Ge3Si2C (#156), -0.5% isotropic strain within the (10-10) plane | GFN1-xTB (tight binding) | softest optical mode frequency at q = 0 (negative if unstable) 55.28 1/cm
Au2GaBS4 (#82) | r²SCAN | softest optical mode frequency at q = 0 (negative if unstable) -31.09 1/cm
FrBrCl (C2/m), at 1 GPa | r²SCAN | ε(0) 8.3
PdNi2InSb (#156) | MACE-MPA-0 (machine-learned potential) | GH 40.98 GPa | E_VRH 109.4 GPa | elastic stiffness c11 173.0 GPa | elastic stiffness c12 114.2 GPa | elastic stiffness c13 61.49 GPa | elastic stiffness c33 180.8 GPa
ordered AlAs0.8Sb0.2 (#119) | PET-OMat-S (machine-learned potential) | V/N 24.8 Å^3/atom
In3Ga2Al2P7 (#160) | PET-OMAD-S+D3(BJ) (machine-learned potential) | softest optical mode frequency at q = 0 (negative if unstable) 32.89 1/cm
ordered Rb0.5Na0.5Mg0.5Zn0.5As (#25) | HSE | crystal density 3.697 g/cc | ⟨dNN⟩ 2.856 Å | average distance between Mg and its 4 nearest neighbours 2.656 Å | average distance between Zn and its 4 nearest neighbours 2.656 Å
PtNi2Cu3 (#187) | AM05 | calculated bandgap 0.00 eV
Cs2PtP2 (#63) | r²SCAN | a-axis length 6.862 Å | unit cell dimension b 14.85 Å | lattice constant c 6.348 Å | crystal density 5.370 g/cc | ⟨dNN⟩ 2.765 Å
ZrIrGa5 (#123) | r²SCAN | electrical resistivity at 300 K 29.8 uOhm cm
ordered Mg0.4Zn0.6S0.2Te0.8 (#160), +1% isotropic strain within the (11-20) plane | HSE | calculated smallest direct gap 2.011 eV
ZrTe4 (P4/mcc) | r²SCAN | E_form -0.66 eV atom⁻¹
VSnS2Te2 (#156) | HSE06+D3(BJ) | V/N 23.2 Å^3/atom
TiIrP (#216), under 2 GPa | HSE | a-axis length 5.729 Å | crystal density 9.574 g/cc | ⟨dNN⟩ 2.481 Å | avg. NN distance at the P site (4 neighbors) 2.481 Å
K2TlVSe4 (#121), -2% uniaxial deformation along [001] | HSE | calculated bandgap 2.20 eV
Ba2IrO4 (#139), -1.5% uniaxial deformation along [110] | TM | near-Fermi-level density of states (DOS, window half-width ≈ 0.2 eV) 0.532 states/eV per atom | E_strain 1.969 meV per atom | uniaxial stress (tension positive) -2.586 GPa